First-principles data

DFT (r2SCAN) gives a Zn atom (bonded to 4 O; 3.19 Å from the defect) at an O vacancy holding two H (charge +2; as one H on metal and a hydroxyl; the missing O was bonded to 4 In and 1 Zn; nearest metals Zn at 2.0 Å, In at 2.3 Å, In at 2.6 Å, In at 2.7 Å and In at 2.8 Å) in amorphous indium zinc oxide with an atomic In:Zn ratio of 5:1 (remark: such values missed their lab check; a learned potential made the glass) a zinc-67 quadrupolar coupling C_Q of -22.5 MHz and an asymmetry ηQ of the quadrupole coupling tensor of 0.70.
DFT (r2SCAN) predicts that a Zn atom (bonded to 4 O; 2.72 Å from the defect) at an O vacancy (charge 0; the missing O was bonded to 2 In and 2 Zn; nearest metals Zn at 1.6 Å, In at 2.0 Å, Zn at 2.2 Å, In at 2.6 Å and Zn at 2.7 Å) in amorphous indium zinc oxide with an atomic In:Zn ratio of 1:3 (remark: such values missed their lab check; a learned potential made the glass; it may ionize in a larger cell) has a zinc-67 quadrupolar coupling C_Q of -22.2 MHz and an asymmetry ηQ of the quadrupole coupling tensor of 0.86.
LAK on r²SCAN geometries gives a Zn atom (bonded to 4 O at 1.91 to 2.07 Å) in amorphous In-Ga-Zn oxide (In:Ga:Zn = 5:1:3) (defect-free, quenched sample 1) (remark: such values missed their lab check; a learned potential made the glass) a zinc-67 quadrupolar coupling C_Q of -23.3 MHz.
r²SCAN with semicore states predicts that a Zn atom (bonded to 4 O at 1.91 to 2.12 Å) in amorphous gallium zinc oxide with an atomic Ga:Zn ratio of 1:5 (defect-free, quenched sample 2) (remark: such values missed their lab check; a learned potential made the glass) has a zinc-67 quadrupolar coupling C_Q of -24.8 MHz.
HSE06 on r²SCAN geometries predicts that a Zn atom (bonded to 4 O; 3.47 Å from the defect) at interstitial H (charge -1; as H on metal; nearest metals Zn at 1.7 Å, In at 1.9 Å, In at 3.4 Å, Zn at 3.5 Å and Ga at 3.5 Å) in a-InGaZnO4 at a low density of 4.75 g/cm³ (remark: such values missed their lab check; a learned potential made the glass; usually not the lowest form at this charge; includes a lasting rearrangement of the glass) has a zinc-67 quadrupolar coupling C_Q of 18.7 MHz.
r²SCAN with semicore states predicts that a Zn atom (bonded to 4 O at 1.95 to 2.03 Å) in amorphous In-Ga-Zn oxide (In:Ga:Zn = 2:1:1) (defect-free, quenched sample 4) (remark: such values missed their lab check; a learned potential made the glass) has a zinc-67 quadrupolar coupling C_Q of -20.4 MHz.
HSE06 on r²SCAN geometries gives a Zn atom (bonded to 4 O; 3.31 Å from the defect) at an O vacancy holding one H (charge -1; as H on metal; the missing O was bonded to 1 In, 1 Ga and 2 Zn; nearest metals In at 1.7 Å, In at 2.1 Å, Zn at 2.2 Å, Ga at 2.7 Å and Zn at 3.2 Å) in amorphous multicomponent oxide with In, Ga and Zn cations in a mole ratio of 1:1:2 (remark: such values missed their lab check; a learned potential made the glass; metals trap two of the electrons, and in HSE06 such forms are almost never as stable as charge +1; includes a lasting rearrangement of the glass) a zinc-67 quadrupolar coupling C_Q of 18.2 MHz.
DFT (r2SCAN) gives a Zn atom (bonded to 4 O; 3.54 Å from the defect) at an O vacancy (charge +2; the missing O was bonded to 2 Ga and 2 Zn; nearest metals Ga at 2.1 Å, Zn at 2.4 Å, Zn at 2.8 Å, Ga at 3.0 Å and Zn at 3.4 Å) in amorphous Ga-Zn oxide (Ga:Zn = 1:2) (remark: such values missed their lab check; a learned potential made the glass; includes a lasting rearrangement of the glass) a zinc-67 quadrupolar coupling C_Q of 28.4 MHz and an asymmetry ηQ of the quadrupole coupling tensor of 0.58.
DFT (r2SCAN) predicts that a Zn atom (bonded to 5 O; to 4 O without the defect; 3.04 Å from the defect) at interstitial H (charge -1; as a hydroxyl; nearest metals Ga at 2.5 Å, Ga at 2.6 Å, Zn at 2.7 Å, Zn at 2.7 Å and Zn at 3.0 Å) in amorphous In-Ga-Zn oxide (In:Ga:Zn = 2:1:2) (remark: such values missed their lab check; a learned potential made the glass; it may ionize in a larger cell; metals trap two of the electrons, and in HSE06 such forms are almost never as stable as charge +1; includes a lasting rearrangement of the glass) has a zinc-67 quadrupolar coupling C_Q of -23.2 MHz and an asymmetry ηQ of the quadrupole coupling tensor of 0.31.
LAK on r²SCAN geometries predicts that a Zn atom (bonded to 4 O; 3.40 Å from the defect) at an O vacancy (charge 0; the missing O was bonded to 1 In, 1 Ga and 1 Zn; nearest metals Ga at 1.5 Å, In at 1.7 Å, Zn at 2.3 Å, In at 3.2 Å and Zn at 3.4 Å) in amorphous multicomponent oxide with In, Ga and Zn cations in a mole ratio of 4:2:3 (remark: such values missed their lab check; a learned potential made the glass) has a zinc-67 quadrupolar coupling C_Q of -22.1 MHz.
HSE06 on r²SCAN geometries gives a Zn atom (bonded to 4 O; 3.98 Å from the defect) at an O vacancy (charge +2; the missing O was bonded to 3 In and 1 Zn; nearest metals In at 2.1 Å, In at 2.2 Å, Zn at 2.3 Å, In at 2.7 Å and Zn at 3.2 Å) in amorphous In-Zn oxide (In:Zn = 2:1) (remark: such values missed their lab check; a learned potential made the glass; includes a lasting rearrangement of the glass) a zinc-67 quadrupolar coupling C_Q of 32.4 MHz.
LAK on r²SCAN geometries predicts that a Zn atom (bonded to 4 O at 1.93 to 2.01 Å) in amorphous In-Zn oxide (In:Zn = 1:1) (defect-free, quenched sample 3) (remark: such values missed their lab check; a learned potential made the glass) has a zinc-67 quadrupolar coupling C_Q of -17.3 MHz.
LAK on r²SCAN geometries predicts that a Zn atom (bonded to 4 O; 2.16 Å from the defect) at an O vacancy holding one H (charge +1; as H on metal; the missing O was bonded to 2 In, 1 Ga and 1 Zn; nearest metals In at 2.1 Å, Zn at 2.2 Å, In at 2.2 Å, Ga at 2.4 Å and In at 3.6 Å) in amorphous multicomponent oxide with In, Ga and Zn cations in a mole ratio of 10:1:1 (remark: such values missed their lab check; a learned potential made the glass) has a zinc-67 quadrupolar coupling C_Q of 33.7 MHz.
LAK on r²SCAN geometries predicts that a Zn atom (bonded to 4 O; 3.08 Å from the defect) at an O vacancy (charge +2; the missing O was bonded to 2 Ga and 1 Zn; nearest metals Zn at 2.6 Å, Ga at 3.0 Å, Zn at 3.1 Å, Ga at 3.1 Å and In at 3.1 Å) in amorphous In-Ga-Zn oxide (In:Ga:Zn = 1:1:4) (remark: such values missed their lab check; a learned potential made the glass; includes a lasting rearrangement of the glass; the sign means little, as η is near 1) has a zinc-67 quadrupolar coupling C_Q of 16.7 MHz.
HSE06 on r²SCAN geometries predicts that a Zn atom (bonded to 4 O; 2.38 Å from the defect) at interstitial H (charge -1; as a hydroxyl; nearest metals Zn at 2.3 Å, Zn at 2.4 Å, In at 2.7 Å, In at 2.7 Å and In at 3.1 Å) in amorphous multicomponent oxide with In, Ga and Zn cations in a mole ratio of 5:1:6 (remark: such values missed their lab check; a learned potential made the glass; metals trap two of the electrons, and in HSE06 such forms are almost never as stable as charge +1; includes a lasting rearrangement of the glass) has a zinc-67 quadrupolar coupling C_Q of 19.2 MHz.
LAK on r²SCAN geometries gives a Zn atom (bonded to 5 O; 2.51 Å from the defect) at interstitial H (charge -1; as a hydroxyl; nearest metals Zn at 2.5 Å, In at 2.6 Å, In at 2.6 Å, Zn at 2.9 Å and Ga at 3.0 Å) in amorphous multicomponent oxide with In, Ga and Zn cations in a mole ratio of 2:2:1 (remark: such values missed their lab check; a learned potential made the glass; metals trap two of the electrons, and in HSE06 such forms are almost never as stable as charge +1; includes a lasting rearrangement of the glass) a zinc-67 quadrupolar coupling C_Q of 12.6 MHz.